| crystal | system | method | remark | result |
|---|---|---|---|---|
| silicon | defect pair of gold at a substitutional site and selenium at a substitutional site (Au$_{Si}$–Se$_{Si}$), charge +2, spin 1/2, about Cs symmetry, nucleus: Si with 4 Si at 2.35 to 2.36 Å, 3.76 Å from the atom with the most spin, mean of 2 alike | HSE06 | - | Voronoi spin population of the atom 0.033 electrons; N$_{s}$↑ − N$_{s}$↓ in the atom's PAW sphere 0.002 electrons; p-projected spin magnetization within the atom's PAW sphere 0.014 electrons; d contribution to the site's PAW-sphere spin magnetisation 0.001 electrons |
| alpha-quartz germanium dioxide | nitrogen substitutional on oxygen (N$_{O}$), M$_{tot}$ = 1 μ_B at q = +2, M$_{tot}$ = 2 μ_B at q = +1, metastable state at q = +1 | DD-r2SCAN | it has rearranged away from the named sites; the same atoms are lower as another defect | (2+/+) charge transition level above the VBM 3.72 eV; (2+/+) charge transition level below the CBM 4.10 eV |